Formula  Space group  System  Functional  Remark  Formation energy of Cu_Al minus that of this configuration, Ru-rich limit [eV]
AlRu  Pm-3m  Ru-site Cu, CsCl type structure, 108-site supercell  DFT-r2SCAN  not checked against measurements  0.72